Simulation summary

crystal & space group & case & method & result \\
\hline
trigonal Al2 As1 Ga1 P2 & P3m1, no. 156 & Zn_Al defect (next to 3 As and 1 P), substituted fraction x = 1/8 & PBE+D3 & theoretical largest energy gap near the Fermi level 1.243 eV; theoretical ε(lowest unoccupied) − ε(highest occupied) 0.000 eV \\
hexagonal H1 Se1 Y1 & P6̄m2, no. 187 & (112̄0) surface plane, thickness t = 9.5 Å & PW91 & valence band maximum below the vacuum level 4.92 eV \\